Computed values

HSEsol gives ZnCdMgS3 (No. 156) (-3.6% biaxial strain parallel to (0001), zero out-of-plane strain) a computed lowest direct bandgap of 2.828 eV.